DFT results

At the transition-state theory on optB88-vdW//r²SCAN+rVV10 (no better than guessing on published processes) level, the initial uptake of MoO2Cl2 after the inhibitor benzotriazole (100 Pa; a layer with a one-molecule gap in each cell wherever it stays) on bare Mo(110) as against amorphous SiO2 with 4.1 × 10¹⁴ OH/cm² (precursor pressure of 10 Pa) (remark: r2SCAN+rVV10 missed its lab check on sticking probabilities; first steps on ideal surfaces, not a film's selectivity; one patch of a glass that a learned potential made; the slab has a lower form; this approach missed its lab check on selectivity; uptake on Mo(110) may be too high; uptake on SiO2 may be too low) shows a log10(R_Mo(110)/R_SiO2) for uptake at 250 °C of 6.0 and a log10(R_Mo(110)/R_SiO2) for uptake at 400 °C of 5.6.